We ran HISS on a Si dangling-bond defect (nearest neighbors: two O, one Si) near the Si0.75Ge0.25(110)/SiO2 interface with the Si0.75Ge0.25 epitaxially strained to Si (1.4 Å into the amorphous SiO2 from interface 1, total charge 0, reaction: Si-H + H′2 → Si-H′ + HH′) (remark: one path at one site in one model; the same calculation in HSE06 missed its lab check) and found that its energy of the initial state relative to the neutral passivated site alone and H2 in the gas is 0.45 eV, its energy of the transition state relative to the neutral passivated site alone and H2 in the gas is 2.63 eV and its energy of the final state relative to the neutral passivated site alone and H2 in the gas is 0.06 eV.